Calculations on Ga-doped tetragonal (P42/nmc) Hf0.5Zr0.5O2 with Ga on 6.25% of cation sites and compensating vacancies on 1.56% of O sites (Hf15Zr15Ga2O63 SQS supercell, one configuration, matched to the polar phase's (111) plane at -2% biaxial strain, own lowest-energy orientation) with HSE06 on r²SCAN+rVV10 geometries (remark: the same calculation in r2SCAN+rVV10 missed its lab check; the monoclinic phase is strongly distorted; the tetragonal cell is distorted, and is tetragonal only on average) yield an E_rel (reference: monoclinic film) of 2.5 meV per formula unit. Calculations on Si-doped polar orthorhombic ZrO2 (Pca2₁) with Si on 6.25% of cation sites (Zr30Si2O64 SQS supercell, one configuration, matched to the polar phase's (001) plane at 0% biaxial strain, own lowest-energy orientation) with r²SCAN+rVV10 (remark: not checked against measurements) yield an E_rel (reference: monoclinic film) of 9.4 meV per formula unit. Calculations on Si-doped antipolar orthorhombic Pbca Hf0.5Zr0.5O2 with 6.25% of the cation sites occupied by Si (Hf15Zr15Si2O64 SQS supercell, one configuration, matched to the polar phase's (111) plane at -3% biaxial strain, own lowest-energy orientation) with HSE06 on r²SCAN+rVV10 geometries (remark: not checked against measurements; the monoclinic phase is strongly distorted) yield an E_rel (reference: monoclinic film) of 83.2 meV per formula unit.